Calculated properties

| formula | symmetry | method | remark | highest zone-center phonon frequency [cm-1] |
|---|---|---|---|---|
| BeMg$_{4}$Se$_{5}$ | I$\bar{4}$ | PBEsol | without LO-TO splitting | 452 |